* trigonal barium cuprate (10-10) (P3₁21, No. 152), 11.4 Å thick: GGA-PBEsol work function Φ 3.9 eV
* tetragonal Au₄Cu₄Ge (001) (I4/mmm, No. 139), 5.7 Å thick: r2SCAN+SOC work function Φ 4.7 eV